When Cd6SSe5 (P3m1) (+1.12% shear strain between [0001] and [11-20]) is calculated with DFT (PBE), the computed bandgap is 0.56 eV.

We ran MACE-MPA-0 (machine-learned potential) on MgRbHBr2 (Pmmm) and found that its lowest zone-centre optic mode frequency (negative when imaginary) is 69.41 cm⁻¹.

We ran r2SCAN meta-GGA on Sn2AuPd2Cu (P-3m1) (under an applied pressure of 5 GPa) and found that its volume strain εV is -3.502 %.

When Sn3SSeTe (C2) (C2 ordering, 71% unlike pairs) is calculated with PET-OMat-S (machine-learned potential), the ΔEf is -0.36 eV/atom.